Calculated properties

Compound & Symmetry & Functional & ΔHf [eV atom⁻¹] \\
\hline
MoW3Te8 & Pm & PBE+D3(BJ) & -0.12 \\